[r²SCAN] Ti2PdNi2 in P4/mbm, No. 127: DOS near EF (about ±0.2 eV) = 0.528 states/eV per atom
[GGA-PBEsol] YSc2InN4 in C2/m, No. 12, neutral N vacancy (next to 1 In, 4 Sc and 1 Y), 32-atom cell, from the pure elements: energy of formation = 2.8 eV
[r²SCAN] LaScZn4 in F-43m, No. 216: DOS near EF (about ±0.4 eV) = 0.610 states/eV per atom
[GGA-PBEsol] fluorite-type PtSn2 in Fm-3m, Ca substituting for Pt, 1 in 8: DOS near EF (about ±0.4 eV) = 0.417 states/eV per atom
[r2SCAN+rVV10] Pb4SnSe5(100) surface in C2/m, No. 12, 18.6 Å film: specific surface energy = 0.5 J m⁻²
[HISS] La2CoPtO6 in P21/c: computed VBM–CBM gap = 3.9 eV
[GGA-PBEsol] ScTiCo2 in P4/mmm, No. 123: net magnetic moment μ = 0.2 μB per atom
[GGA-PBEsol] Zr6GaBi in Pm-3: DOS near EF (about ±0.4 eV) = 1.214 states/eV per atom
[r²SCAN] Ag2ZnGeTe4 in I-42m, No. 121, Br at the Te position, 1 in 16: length of lattice vector a = 6.120 Å, cell length c = 13.08 Å, mean dopant-site bond length (CN = 4) = 2.874 Å, change in average atomic volume = -0.022 %
[r²SCAN] FrRuF6(11-20) surface in R-3m, No. 166, 12.2 Å film: ionization energy = 8.2 eV
[HSE] AgIn2PSe2(100) surface in I-4m2, No. 119, 8.4 Å film: electron affinity χ = 4.4 eV
[vdW-DF3-opt1] TaPtSi in Pnma: formation energy per atom = -0.7 eV atom⁻¹
[GGA-PBEsol] CdGeTeO6(11-20) surface in P312, No. 149, 10.1 Å film: electron affinity χ = 6.4 eV
[HSE] In3Al3N5P in Cm, No. 8, neutral N vacancy (site 1 of 5), 36-atom cell (remark: doubtful): net μ_spin per cell = 0.250 μB, maximum site-projected spin moment = 0.024 μB
[r²SCAN] Ti3MoPt(001) surface in Cmcm, No. 63, 6.6 Å film: mean nearest-neighbour distance = 2.621 Å, z_max − z_min of the slab's atomic positions = 4.415 Å, minimum atomic pair distance r_min = 2.592 Å
[HSE03+SOC] BaPdZnSb2(110) surface in P4/nmm, No. 129, 9.5 Å film: DOS near EF (about ±0.2 eV) = 0.311 states/eV per atom